First-principles data

## amorphous Al2O3 with 7.2 F/nm², top Al atom (originally bonded to 2 O and 2 F) carrying 1 py (py = pyridine), 1.11 nm² slab cell
r2SCAN+rVV10 results
remark: one patch of a glass that a learned potential made; the surface is metastable, as it has a lower form
Bader charge of the Al atom: 2.59 e
total ligand charge from Bader analysis: 0.07 e
outward relaxation of the Al atom: -0.49 angstrom
smallest bond length linking the aluminum atom to the surface: 1.80 angstrom
no. of Al-surface bonds left: 4

## α-AlF3(01-12) plus one AlF3 unit, added Al atom (originally bonded to 5 F) carrying 1 SCH3 (the surface has 1 F fewer), 1.92 nm² slab cell
r2SCAN+rVV10 results
Bader charge of the Al atom: 2.59 e
total ligand charge from Bader analysis: -0.71 e
outward relaxation of the Al atom: 0.16 angstrom
smallest bond length linking the aluminum atom to the surface: 1.83 angstrom
no. of Al-surface bonds left: 3

## Al-for-N substitution in the TiN(111)/a-HfO2/TiN(111) stack (excess O: 5.2 nm⁻²), electrode termination layer at interface 1, number of Ti neighbours = 6, sheet density 8.6×10¹³/cm²
HSE06 results
remark: one site in one model; the defect moves or rebonds away from this site; run without spin
Bader charge of the Al atom: 0.88 e